Computed values

When Nb3N4 in #176 is calculated with r2SCAN meta-GGA, the mass density is 6.97 g/cm³, the energy above the convex hull of competing phases is 49 meV/atom, the crystal binding energy relative to isolated atoms is 6.66 eV per atom and the total density of states (TDOS) at E_F is 0.18 per eV per atom.

We ran r2SCAN meta-GGA on Ba2CrRuO6 in #166 and found that its mass density is 6.44 g/cm³, its energy above the convex hull of competing phases is 8 meV/atom and its crystal binding energy relative to isolated atoms is 5.50 eV per atom.

We ran r2SCAN meta-GGA on Au2Hf2O5 in #12 and found that its mass density is 10.85 g/cm³, its energy above the convex hull of competing phases is 92 meV/atom, its crystal binding energy relative to isolated atoms is 6.22 eV per atom and its total density of states (TDOS) at E_F is 0.12 per eV per atom.

We ran r2SCAN meta-GGA on IrAg in #166 and found that its mass density is 16.03 g/cm³, its energy above the convex hull of competing phases is 353 meV/atom, its crystal binding energy relative to isolated atoms is 4.64 eV per atom and its total density of states (TDOS) at E_F is 0.79 per eV per atom.

We ran r²SCAN+U on FeMoO3 in P-1 and found that its mass density is 5.85 g/cm³ and its energy above the convex hull of competing phases is 71 meV/atom.

When Be4SnS4 in Cm is calculated with r²SCAN+rVV10, the mass density is 3.30 g/cm³, the energy above the convex hull of competing phases is 34 meV/atom, the crystal binding energy relative to isolated atoms is 4.55 eV per atom and the total density of states (TDOS) at E_F is 0.05 per eV per atom.

We ran r2SCAN meta-GGA on Mg3Co4Ge3 in #11 and found that its mass density is 6.09 g/cm³, its energy above the convex hull of competing phases is 53 meV/atom, its crystal binding energy relative to isolated atoms is 3.70 eV per atom and its total density of states (TDOS) at E_F is 0.54 per eV per atom.

When BaWC2 in #62 is calculated with r²SCAN+rVV10, the mass density is 8.94 g/cm³, the energy above the convex hull of competing phases is 303 meV/atom, the crystal binding energy relative to isolated atoms is 6.37 eV per atom and the total density of states (TDOS) at E_F is 0.18 per eV per atom.

We ran r2SCAN meta-GGA on Tl2MoO6 in #150 and found that its mass density is 8.38 g/cm³, its energy above the convex hull of competing phases is 61 meV/atom and its crystal binding energy relative to isolated atoms is 4.28 eV per atom.

We ran r²SCAN+rVV10 on Ag2NbO3 in #14 and found that its mass density is 7.53 g/cm³, its energy above the convex hull of competing phases is 1 meV/atom, its crystal binding energy relative to isolated atoms is 5.38 eV per atom and its total density of states (TDOS) at E_F is 0.06 per eV per atom.

We ran r²SCAN+U on TaMoO4 in #109 and found that its mass density is 7.85 g/cm³ and its energy above the convex hull of competing phases is 11 meV/atom.

We ran r2SCAN meta-GGA on Nb2N3 in #70 and found that its mass density is 6.23 g/cm³, its energy above the convex hull of competing phases is 111 meV/atom, its crystal binding energy relative to isolated atoms is 6.48 eV per atom and its total density of states (TDOS) at E_F is 0.30 per eV per atom.

We ran r2SCAN meta-GGA on Co4ZnGa3 in #229 and found that its mass density is 9.06 g/cm³, its energy above the convex hull of competing phases is 14 meV/atom, its crystal binding energy relative to isolated atoms is 3.75 eV per atom and its total density of states (TDOS) at E_F is 0.29 per eV per atom.

When NiSi2S5 in #12 is calculated with r²SCAN+rVV10, the mass density is 2.76 g/cm³, the energy above the convex hull of competing phases is 58 meV/atom and the crystal binding energy relative to isolated atoms is 4.38 eV per atom.

When Nb5B3 in #194 is calculated with r2SCAN meta-GGA, the mass density is 7.22 g/cm³, the energy above the convex hull of competing phases is 272 meV/atom, the crystal binding energy relative to isolated atoms is 6.74 eV per atom and the total density of states (TDOS) at E_F is 0.62 per eV per atom.

When Bi2Cu2O5 in #60 is calculated with r²SCAN+rVV10, the mass density is 8.73 g/cm³, the energy above the convex hull of competing phases is 39 meV/atom and the crystal binding energy relative to isolated atoms is 4.15 eV per atom.